{"formula": "(112̄0)-oriented Pd₃Mo surface", "sg": "R3̄m, no. 166", "case": "d_slab = 11.0 Å", "xc": "r²SCAN+rVV10+SOC", "work function Φ [eV]": 4.56}
{"formula": "half-Heusler MgPdSb", "sg": "F-43m", "case": "(110) surface, 19.9 Å film", "xc": "LDA", "work function Φ [eV]": 4.62}
{"formula": "Y3GaSe2", "sg": "Immm", "case": "(010) surface, 11.5 Å film", "xc": "PBEsol", "work function Φ [eV]": 3.52}
{"formula": "(100)-oriented Pt₄Si surface", "sg": "P4/nmm, no. 129", "case": "d_slab = 5.9 Å", "xc": "r²SCAN+D3(BJ)", "work function Φ [eV]": 5.35}
{"formula": "(001)-oriented AlAu₅Pd₆ surface", "sg": "Immm, no. 71", "case": "d_slab = 18.7 Å", "xc": "HISS", "work function Φ [eV]": 5.10}
{"formula": "(112̄0)-oriented ZnAu₄LaMg₂ surface", "sg": "R3̄m, no. 166", "case": "d_slab = 11.3 Å", "xc": "r2SCAN", "work function Φ [eV]": 3.86}
{"formula": "(110)-oriented GaNi₂Mg surface", "sg": "P4/mmm, no. 123", "case": "d_slab = 6.2 Å", "xc": "HISS+SOC", "work function Φ [eV]": 4.47}
{"formula": "RhCoZnAl", "sg": "F-43m", "case": "(110) surface, 10.3 Å film", "xc": "PBEsol", "work function Φ [eV]": 4.83}
{"formula": "(100)-oriented GaIr₂CaSi surface", "sg": "P4/nmm, no. 129", "case": "d_slab = 8.2 Å", "xc": "r²SCAN+SOC", "work function Φ [eV]": 4.15}
{"formula": "TaNi", "sg": "P4/nmm", "case": "(001) surface, 11.5 Å film", "xc": "TM", "work function Φ [eV]": 4.57}
{"formula": "(110)-oriented ZnAuGe surface", "sg": "F4̄3m, no. 216", "case": "d_slab = 8.6 Å", "xc": "HSE06", "work function Φ [eV]": 4.55}
{"formula": "(010)-oriented Pb₆S₂SeTe₃ surface", "sg": "C2/m, no. 12", "case": "d_slab = 6.6 Å", "xc": "PBEsol", "work function Φ [eV]": 4.34}
{"formula": "(100)-oriented IrV₅ surface", "sg": "Cmmm, no. 65", "case": "d_slab = 8.5 Å", "xc": "PBEsol", "work function Φ [eV]": 4.89}
{"formula": "AuPtCaSr", "case": "slab model of the (110) surface, thickness ≈ 8 Å, Ag substituted for the outermost Au", "xc": "HSE06", "work function Φ [eV]": 2.83}
{"formula": "Ga₂ZrSc₂", "case": "slab model of the (101) surface, with a thickness of about 12 Å, orientation given in the ordered crystal's own axes", "xc": "PBEsol", "work function Φ [eV]": 3.50}
{"formula": "(101)-oriented CuMo surface", "sg": "P4/mmm, no. 123", "case": "d_slab = 8.7 Å", "xc": "SCAN+rVV10", "work function Φ [eV]": 5.07}
{"formula": "(100)-oriented AlSc₂N₃ surface", "sg": "P2₁/m, no. 11", "case": "d_slab = 10.6 Å", "xc": "r2SCAN", "work function Φ [eV]": 3.55}
{"formula": "NbScGe", "case": "slab model of the (001) surface, about 7 Å thick, orientation given in the ordered crystal's axes, with lanthanum in place of the outermost scandium", "xc": "BEEF-vdW", "work function Φ [eV]": 2.94}
{"formula": "(101)-oriented La₄Ca₃ surface", "sg": "I4/mmm, no. 139", "case": "d_slab = 3.7 Å", "xc": "r2SCAN", "remark": "doubtful: the cells may differ in a second way, such as a distortion that only some of them made, so their differences needn't come from the stated change", "work function Φ [eV]": 2.85}
{"formula": "(100)-oriented Ga₂Co surface", "sg": "I4/mmm, no. 139", "case": "d_slab = 7.9 Å", "xc": "r2SCAN", "work function Φ [eV]": 4.59}
{"formula": "(101)-oriented Mo₄VSi₃ surface", "sg": "I4/mcm, no. 140", "case": "d_slab = 6.4 Å", "xc": "HSE06", "work function Φ [eV]": 4.26}
{"formula": "(010)-oriented RuTiZr₂N₄ surface", "sg": "P2₁/m, no. 11", "case": "d_slab = 8.0 Å", "xc": "EV93", "work function Φ [eV]": 2.84}
{"formula": "(010)-oriented Ca₃Sr₂Ba₄ surface", "sg": "C2/m, no. 12", "case": "d_slab = 9.3 Å", "xc": "r²SCAN+rVV10", "work function Φ [eV]": 2.50}
{"formula": "(110)-oriented Zn₄VTi surface", "sg": "P4/mmm, no. 123", "case": "d_slab = 5.8 Å", "xc": "PBEsol", "work function Φ [eV]": 4.26}
{"formula": "IrRh4Al5", "sg": "P4/mmm", "case": "(110) surface, 8.4 Å film", "xc": "r²SCAN+D3(BJ)+SOC", "work function Φ [eV]": 4.95}
{"formula": "(110)-oriented BiFeO₄ surface", "sg": "I4₁md, no. 109", "case": "d_slab = 7.3 Å", "xc": "r2SCAN", "work function Φ [eV]": 6.15}
{"formula": "RhPd3As8", "sg": "R-3", "case": "(0001) surface, 6.9 Å film", "xc": "PBEsol", "remark": "doubtful: the cells may differ in a second way, such as a distortion that only some of them made, so their differences needn't come from the stated change", "work function Φ [eV]": 4.80}
{"formula": "HfNiGe", "sg": "Pnma", "case": "(010) surface, 7.7 Å film", "xc": "LDA", "work function Φ [eV]": 4.60}
{"formula": "(112̄0)-oriented Pd₂LaMg surface", "sg": "R3̄m, no. 166", "case": "d_slab = 9.0 Å", "xc": "TM", "work function Φ [eV]": 3.60}
{"formula": "TaHf₂S₄Se₂", "sg": "C2/m, no. 12", "case": "2D sheet, 2-layer", "xc": "LDA", "work function Φ [eV]": 5.45}
{"formula": "(100)-oriented Zn₂Au₂Sr surface", "sg": "P4/nmm, no. 129", "case": "d_slab = 6.8 Å", "xc": "r2SCAN", "work function Φ [eV]": 3.56}
{"formula": "(100)-oriented Ni₂Pt₆Nb surface", "sg": "C2/m, no. 12", "case": "d_slab = 11.0 Å", "xc": "HSE06", "work function Φ [eV]": 5.14}